Simulation summary

crystal	system	method	shortest distance from the molecule's Si to the surface's W [Å]	shortest distance from the molecule's H to the surface's W [Å]	shortest distance from the molecule's N to the surface's W [Å]	elongation of the molecule's most stretched Si-H bond on adsorption [%]	net Bader charge of the adsorbed molecule [e]
clean tungsten (110) surface	SiH3(NSi2H6) adsorbed, 1.13 nm² cell	r²SCAN+rVV10	2.52	1.82	2.26	19	-1.58